formula  space group  case  theory  remark  result
formation of CH3CH(CH3)CH3* and Rh(CO)2* from Rh(CH3CH(CH2)CH3)(CO)2* and H* on the Al/Rh-terminated (110) facet of RhAl  -  -  harmonic transition-state theory on r2SCAN+rVV10//rev-vdW-DF2  the same calculation in rev-vdW-DF2 missed its lab check on barriers  log10 of the forward rate constant in s⁻¹ (200 °C, per site at unit coverages) 5.1; log10 of the forward rate constant in s⁻¹ (300 °C, per site at unit coverages) 6.5; log10 of the forward rate constant in s⁻¹ (400 °C, per site at unit coverages) 7.5; log10 of the backward rate constant in s⁻¹ (300 °C, per site at unit coverages) 0.6
gas-phase dissociation SnCl2(NMe3) → SnCl(NMe3) + Cl  -  -  r2SCAN-D4//ωB97X-D3(BJ)  not checked against measurements  bond dissociation energy at 0 K 4.18 eV
dissociative attachment of a free electron to PbI3 (gas phase, products PbI2⁻ and I)  -  -  B2GP-PLYP-D3(BJ)//ωB97X-D3(BJ)  not checked against measurements  thermochemical threshold energy at 0 K -1.26 eV
the reaction cyclo[CH(Si)CHCHCHCH]* → (Cp)* + Si* on Si-terminated NiSi2(111)  -  -  rev-vdW-DF2  -  Si-C distance in the transition state (breaking bond) 2.15 Å; magnitude of the transition state's imaginary frequency (rigid slab) 123 cm-1; net Bader charge on the adsorbate in the transition state 0.05 e; zero-point correction to the forward barrier -0.04 eV
4-layer stack of H-MoTe2 in AbA BcB AbA BcB stacking  -  sites labeled bottom to top, uppercase for anions, carriers induced equally by top and bottom gates, Fermi-Dirac occupations at 300 K, frozen geometry, potential in the vacuum above minus that below, each extrapolated to midway between the highest and lowest atoms  rev-vdW-DF2 with spin-orbit coupling  the same calculation in r2SCAN+rVV10 missed its lab check  electrostatic potential step with 3×10¹³ holes per cm² -12.5 mV; electrostatic potential step with 1×10¹³ holes per cm² -29.6 mV; electrostatic potential step with 0.3×10¹³ holes per cm² -48.3 mV; electrostatic potential step with no carriers -59.2 mV; electrostatic potential step with 0.3×10¹³ electrons per cm² -59.4 mV; electrostatic potential step with 1×10¹³ electrons per cm² -56.5 mV
cuprite (cuprous oxide)  -  Ti interstitial  r2SCAN with HSE06 band edges  a lower state may be missing; a further charge may be stable  lowest stable charge 1 e
wurtzite zinc oxide  P6_3mc  N-N pair (N_O–N_O), lowest formation energy configuration for each q  DD-r2SCAN  not checked against measurements  lowest principal value of the elastic dipole (positive if it expands the crystal) (charge -1, Fermi level at the valence band top) -1.9 eV; middle principal value of the elastic dipole (positive if it expands the crystal) (charge -1, Fermi level at the valence band top) 1.8 eV; highest principal value of the elastic dipole (positive if it expands the crystal) (charge -1, Fermi level at the valence band top) 2.9 eV
wurtzite AlN with 8.33% Ca and 8.33% Hf on the cation sublattice  -  (0001) film, -3% epitaxial strain, one Al40Ca4Hf4N48 SQS supercell  r2SCAN  not checked against measurements  longitudinal sound speed along c at open circuit 9.44 km/s